{"compound": "vacuum-separated HfO2 (001) slab containing 6 cation planes and constructed from the non-centrosymmetric orthorhombic structure (space group Pca2_1)", "system": "[001] polar axis, two-sided NH3 adsorption, 2 per side per 26 Å² cell, sides defined by the as-cut polarization", "method": "LDA on r2SCAN+rVV10 geometries", "remark": "not checked against measurements; the film left that phase as it relaxed, and what it became depends on the search", "slab energy in excess of the bulk crystal and free NH3 at 0 K, divided by the total area of both surfaces [J/m^2]": -0.006, "excess energy over the bulk monoclinic (P21/c) polymorph and free NH3 molecules at 0 K [meV per cation]": 47.0}